GGA-PBEsol predicts that neutral antisite Al on the Sb sublattice (site 1 of 5) in aluminum antimonide (P1) (30-atom cell, Sb-rich) has a ΔE_f of 0.4 eV.

SCAN gives 1T-hafnium disulfide a calculated E_g (direct) of 2.094 eV.

DFT-LDA gives MgIn3 (I4/mmm) an electronic DOS in a window of about ±0.4 eV centered on the Fermi energy of 0.454 states/eV per atom.

GGA-PBEsol gives ordered Ga0.5Al1.5BN3 (P31m) a formation energy from the elements of -1.1 eV per atom.

GGA-PBE predicts that the (11-20) surface of NaBeAs (P63/mmc) (9.6 Å film) has a conduction band minimum below the vacuum level of 2.9 eV.

DFT-LDA predicts that a neutral O vacancy (site 3 of 3) in Na2Sb4O11 (R-3c) (34-atom cell, from the pure elements) (remark: doubtful: it includes the strain energy of another functional's geometry) has a ΔE_f of 3.0 eV.

GGA-PBEsol predicts that ordered ScTa0.5Nb0.5O4 (Immm) has an electron effective mass of 0.89 m_0.

PW91 gives the (001) facet of pyrite-type osmium diselenide (5.9 Å film) an ionisation energy of 4.8 eV.

GGA-PBEsol predicts that Ga substituting for Zn in Mg3Zn2O5 (R-3m) (1 in 8) has a unit-cell edge length a of 3.008 Å, a c lattice constant of 36.82 Å, a mean distance between the dopant and its 6 nearest neighbours of 2.070 Å and a per-atom volume change ΔV/V_0 of 1.228 %.

GGA-PBE predicts that the (100) facet of Ni2CuSn (Ama2) (6.5 Å film) has an electronic DOS in a window of about ±0.2 eV centered on the Fermi energy of 0.705 states/eV per atom.

HSE06 hybrid DFT gives InAl2Sb2As (P3m1) a calculated largest energy gap near the Fermi level of 1.028 eV and a calculated HOMO-LUMO energy gap ΔE_HL of 1.028 eV.

HSE06@PBE gives the (110) facet of silica (C2221) (4.4 Å film) a calculated electronic band gap of 7.5 eV. Experimentally, bulk SiO2 (amorphous, fused silica) has a band gap of 9.0 eV (298 K).